{"compound": "Zn2PdMg3", "space_group": "P4/mmm, No. 123", "method": "DFT-PBEsol", "lowest optical phonon at the zone centre (negative if imaginary) [cm⁻¹]": 90.92, "resistivity from phonons at 300 K (in the basal plane) [μΩ cm]": 7.477, "resistivity from phonons at 300 K (along c) [μΩ cm]": 9.057, "electron-phonon coupling constant λ": 0.366, "electrons' mean free path at 300 K [nm]": 14.42}